Calculated properties

- gas-phase reaction BCl2(OMe) → BCl2 + OMe: PBE0-D3(BJ) (remark: not checked against measurements) BDE_298 541.2 kJ/mol, entropy change of the reaction at 298 K and 1 bar 170 J/(mol K)
- gaseous Fe(CO)3(NH3)⁻, doublet, anion of: amminetricarbonyliron: PBE0-D3(BJ)//ωB97X-D3(BJ) E<sub>elec</sub>(S = 3/2) − E<sub>elec</sub>(S = 1/2) 0.24 eV